LiAl$_5$As$_4$Te$_2$ (#26) by r2SCAN+rVV10 -> net moment 0.00 μB per atom
MnNi$_2$Pt$_3$ (#164) by r2SCAN (remark: the magnetic order is undecided) -> net moment 0.00 μB per atom
MgSi$_{20}$As$_{24}$ (#12) by r2SCAN+rVV10 -> net moment 0.00 μB per atom
Cs$_3$W$_2$Si$_2$N$_8$ (#122) by r2SCAN (remark: the magnetic order is undecided) -> net moment 0.00 μB per atom
AgCo$_3$GeO$_8$ (#166) by r2SCAN (remark: the magnetic order is undecided) -> net moment 0.15 μB per atom
Rb$_5$Ag$_{42}$ (#147) by r2SCAN+rVV10 -> net moment 0.00 μB per atom
CsSc$_{15}$In$_{14}$Hf$_6$Se$_{42}$ (#148) by r2SCAN+rVV10 -> net moment 0.00 μB per atom
Ni$_2$Pd$_4$AgAu$_3$ (#12) by r2SCAN (remark: the magnetic order is undecided) -> net moment 0.29 μB per atom
trigonal NaSc24Sb6N21 (P-31m) by r2SCAN -> net moment 0.00 μB per atom
CdSi$_{12}$O$_{24}$ (#8) by r2SCAN -> net moment 0.00 μB per atom
Hf2Zr4Pb2SnC4 (R3m) by r2SCAN -> net moment 0.00 μB per atom
Ho$_3$Pt (#62) by r2SCAN (remark: 4f moments left out; the magnetic order is undecided) -> net moment 0.11 μB per atom
TaAlSi (#43) by r2SCAN+rVV10 -> net moment 0.00 μB per atom
Ag2MgGeSe4 (I-4) by r2SCAN+rVV10 -> net moment 0.00 μB per atom
CuP15 (P21) by HSEsol -> net moment 0.00 μB per atom
YSeS (#14) by r2SCAN -> net moment 0.00 μB per atom